{"formula": "SrMg2", "sg": "Fd-3m", "xc": "r²SCAN", "theoretical density [g/cm³]": 2.40, "decomposition energy (negative if stable) [meV/atom]": -35, "E_coh [eV per atom]": 1.85, "N(E_F) [per eV per atom]": 0.79}
{"formula": "Bi(NH2)S", "sg": "Immm", "xc": "optB86b-vdW", "theoretical density [g/cm³]": 5.17, "decomposition energy (negative if stable) [meV/atom]": 128}
{"formula": "HfTaNb4", "sg": "Pm", "xc": "r²SCAN", "theoretical density [g/cm³]": 10.85, "decomposition energy (negative if stable) [meV/atom]": 46, "N(E_F) [per eV per atom]": 1.41}
{"formula": "WAl3B8", "sg": "P6/mmm", "xc": "r²SCAN", "theoretical density [g/cm³]": 5.70, "N(E_F) [per eV per atom]": 0.19}
{"formula": "BaAlGe", "sg": "P-6m2", "xc": "r²SCAN", "theoretical density [g/cm³]": 4.61, "decomposition energy (negative if stable) [meV/atom]": -22, "E_coh [eV per atom]": 3.74, "N(E_F) [per eV per atom]": 0.46}
{"formula": "KSb2", "sg": "Fd-3m", "xc": "r²SCAN", "theoretical density [g/cm³]": 4.91, "decomposition energy (negative if stable) [meV/atom]": 80, "E_coh [eV per atom]": 2.30, "N(E_F) [per eV per atom]": 0.38}
{"formula": "AuAlGeSe4", "sg": "Pc", "xc": "r²SCAN", "theoretical density [g/cm³]": 5.59, "decomposition energy (negative if stable) [meV/atom]": 60, "E_coh [eV per atom]": 3.47}
{"formula": "Ca3Ni4Ga4", "sg": "I-43m", "xc": "r²SCAN", "theoretical density [g/cm³]": 5.35, "decomposition energy (negative if stable) [meV/atom]": -36, "E_coh [eV per atom]": 3.80, "N(E_F) [per eV per atom]": 0.40}
{"formula": "KCd2As2", "sg": "I4/mmm", "xc": "PBEsol", "theoretical density [g/cm³]": 5.60, "N(E_F) [per eV per atom]": 0.45}
{"formula": "Na16In2S7", "sg": "I4/mmm", "xc": "r2SCAN+rVV10", "theoretical density [g/cm³]": 2.34, "decomposition energy (negative if stable) [meV/atom]": 36, "E_coh [eV per atom]": 2.87, "N(E_F) [per eV per atom]": 0.10}
{"formula": "TlIF4", "sg": "Immm", "xc": "r2SCAN+rVV10", "theoretical density [g/cm³]": 6.14, "decomposition energy (negative if stable) [meV/atom]": 75, "E_coh [eV per atom]": 2.87}
{"formula": "LiBaAlF6", "sg": "F-43m", "xc": "r²SCAN", "theoretical density [g/cm³]": 3.99, "decomposition energy (negative if stable) [meV/atom]": 38, "E_coh [eV per atom]": 5.23}
{"formula": "Sc2OCl2", "sg": "P-3m1", "xc": "r2SCAN+rVV10", "theoretical density [g/cm³]": 3.45, "decomposition energy (negative if stable) [meV/atom]": 61, "E_coh [eV per atom]": 5.42, "N(E_F) [per eV per atom]": 0.14}
{"formula": "RuIrSb2", "sg": "P21/m", "xc": "r²SCAN", "theoretical density [g/cm³]": 11.89, "E_coh [eV per atom]": 4.83, "N(E_F) [per eV per atom]": 0.202}
{"formula": "Cs2HgS2", "sg": "C2/m", "xc": "r2SCAN+rVV10", "theoretical density [g/cm³]": 4.23, "E_coh [eV per atom]": 2.71}
{"formula": "LiTi3O4", "sg": "Pm-3m", "xc": "r²SCAN", "theoretical density [g/cm³]": 4.79, "decomposition energy (negative if stable) [meV/atom]": 130, "E_coh [eV per atom]": 6.08, "N(E_F) [per eV per atom]": 0.51}
{"formula": "CaHfRu6B4", "sg": "Pmmm", "xc": "r²SCAN", "theoretical density [g/cm³]": 9.37, "decomposition energy (negative if stable) [meV/atom]": 65, "E_coh [eV per atom]": 6.33, "N(E_F) [per eV per atom]": 0.58}
{"formula": "Nb5B3C", "sg": "Cmcm", "xc": "r²SCAN", "theoretical density [g/cm³]": 7.63, "decomposition energy (negative if stable) [meV/atom]": 71, "E_coh [eV per atom]": 7.18, "N(E_F) [per eV per atom]": 0.35}
{"formula": "Rb2OTe", "sg": "P31m", "xc": "r²SCAN", "theoretical density [g/cm³]": 4.08, "decomposition energy (negative if stable) [meV/atom]": -11, "E_coh [eV per atom]": 3.08}
{"formula": "Na3LuF6", "sg": "P21/c", "xc": "r²SCAN", "theoretical density [g/cm³]": 4.78, "decomposition energy (negative if stable) [meV/atom]": 46, "E_coh [eV per atom]": 4.79}
{"formula": "La2C2I", "sg": "P3121", "xc": "PBEsol", "theoretical density [g/cm³]": 6.23, "N(E_F) [per eV per atom]": 0.41}
{"formula": "Th5SiSb3", "sg": "Cm", "xc": "r2SCAN+rVV10", "theoretical density [g/cm³]": 8.76, "decomposition energy (negative if stable) [meV/atom]": 247, "E_coh [eV per atom]": 5.71, "N(E_F) [per eV per atom]": 0.80}
{"formula": "Ta2Co2NiGe", "sg": "Cmcm", "xc": "r²SCAN", "theoretical density [g/cm³]": 12.99, "E_coh [eV per atom]": 5.92, "N(E_F) [per eV per atom]": 0.873}
{"formula": "L21 YAg2In", "xc": "r²SCAN", "theoretical density [g/cm³]": 8.29, "decomposition energy (negative if stable) [meV/atom]": -25, "E_coh [eV per atom]": 3.47, "N(E_F) [per eV per atom]": 0.34}
{"formula": "lanthanum hexaboride", "sg": "Pm-3m", "xc": "r²SCAN", "theoretical density [g/cm³]": 4.73, "decomposition energy (negative if stable) [meV/atom]": -183, "E_coh [eV per atom]": 6.50, "N(E_F) [per eV per atom]": 0.11, "experiment": "density = 4.76 g/cm³, cohesive energy = 6.249 eV per atom (atomisation enthalpy at 298 K, laser-induced fluorescence)"}
{"formula": "SrCa2MgSi2", "sg": "Pmc21", "xc": "r2SCAN+rVV10", "theoretical density [g/cm³]": 2.63, "decomposition energy (negative if stable) [meV/atom]": 22, "E_coh [eV per atom]": 3.49}
{"formula": "MgBe2Cl6", "sg": "C2/c", "xc": "r2SCAN+rVV10", "theoretical density [g/cm³]": 2.33, "E_coh [eV per atom]": 3.78}
{"formula": "RuCu2AlSi", "sg": "P4/mmm", "xc": "r²SCAN", "theoretical density [g/cm³]": 7.61, "E_coh [eV per atom]": 4.82, "N(E_F) [per eV per atom]": 0.309}
{"formula": "Ho2ZnTiO6", "sg": "P21/m", "xc": "r²SCAN", "theoretical density [g/cm³]": 7.96, "decomposition energy (negative if stable) [meV/atom]": 32}
{"formula": "AgI2Cl", "sg": "Cmc21", "xc": "r2SCAN+rVV10", "theoretical density [g/cm³]": 5.01, "E_coh [eV per atom]": 2.11}
{"formula": "Zr3Tc2OsSn3", "sg": "P-62m", "xc": "r²SCAN", "theoretical density [g/cm³]": 9.78, "E_coh [eV per atom]": 5.60, "N(E_F) [per eV per atom]": 0.638}
{"formula": "Na2RuONBr5", "sg": "Pnma", "xc": "r2SCAN+rVV10", "theoretical density [g/cm³]": 3.68, "decomposition energy (negative if stable) [meV/atom]": 74, "E_coh [eV per atom]": 3.34}